[isotropic Eliashberg theory in r²SCAN] TiHS [P-6m2]: r2SCAN superconducting transition temperature from isotropic Eliashberg theory = 10.8 K
[isotropic Eliashberg theory in r²SCAN] Sc3Ni20P6 [Fm-3m]: r2SCAN superconducting transition temperature from isotropic Eliashberg theory = 0.0 K
[isotropic Eliashberg theory in r²SCAN] Mo3C2 [R-3c]: r2SCAN superconducting transition temperature from isotropic Eliashberg theory = 25.3 K [measured: Mo3C2 (hexagonal, P63/mmc): superconducting temperature = 8 K]
[isotropic Eliashberg theory in r²SCAN] PbZr2O2 [I4/mmm]: r2SCAN superconducting transition temperature from isotropic Eliashberg theory = 2.9 K
[isotropic Eliashberg theory in r²SCAN] La3Rh4Zn4 [Immm]: r2SCAN superconducting transition temperature from isotropic Eliashberg theory = 1.4 K